Simulation summary

With DFT-r2SCAN, we obtain for Ir at the Σ17 (530)[001] STGB in bcc Mo (most stable site, one solute atom per 0.87 nm²) a minimum Ir-Mo distance from the solute of 2.50 angstrom, a net Bader charge of the Ir solute of -1.39 e and a Voronoi volume VV of solute Ir of 16.0 Å³.